NaMn4N4 [I4/m] / r²SCAN / largest atom-resolved magnetic moment 2.77 μB / saturation magnetisation μ_0M_s 0.00 T / unsigned degree of spin polarisation at EF 0.00 % / lowest energy among non-FM spin configurations, referenced to FM -309 meV per magnetic atom
Gd2CrNiSi4 [Pmmn] / r²SCAN / largest atom-resolved magnetic moment 7.10 μB / saturation magnetisation μ_0M_s 0.00 T / unsigned degree of spin polarisation at EF 0.00 % / lowest energy among non-FM spin configurations, referenced to FM -107 meV per magnetic atom